- sigma-9 (114)[11̄0] symmetric tilt grain boundary in bcc Mo containing Ti, areal solute density 1/0.84 nm⁻²: RPBE (remark: the same calculation in r2SCAN missed its lab check) energy change on moving the solute from a substitutional site in bulk Mo to the most stable segregation site -0.26 eV
- Ta at the coincidence interface of Mo(110) with TiN(001), substituting on the most compressed Mo site, one solute atom per 0.84 nm², matched at 12:10 surface cells, rotated by 26.2°, TiN strained by -1.9% and -4.1%: r²SCAN (remark: not checked against measurements; an idealized interface, with no sites tried inside the TiN) segregation energy from substitutional solution in bulk molybdenum (negative when the solute is bound) 0.28 eV